In3Al3P5Sb [Cm] / DFT (PBEsol) (remark: without LO-TO splitting) / top zone-centre optical mode 426 1/cm
Al$_2$VTi [I4/mmm] / HSE06 hybrid DFT (remark: without LO-TO splitting) / top zone-centre optical mode 335 1/cm